Task: estimate the rev-vdW-DF2 result for CICO on the (0001) surface of ruthenium (remark: this method missed its lab check; some starts fell apart, so it may be short-lived).
Answer: formation energy referenced to gas-phase H2O, CH4, HI and H2 5.38 eV

Task: estimate the HSE06 (relaxed in HSE06) result for interstitial O2 in a-InGaZnO4 (cooling rate 270 K/ps) (void-edge site that at charge 0 holds end-on triplet O2, distal O not bonded to a metal, proximal O 2.52 Å from In, EF at the conduction band bottom, measured against gas-phase O2) (remark: a learned potential made the glass; not checked against measurements, and a related check on crystals missed; without dispersion; one site in one model).
Answer: energy of formation for charge state 0 0.91 eV, energy of formation for charge state -1 0.20 eV and energy of formation for charge state -2 -0.01 eV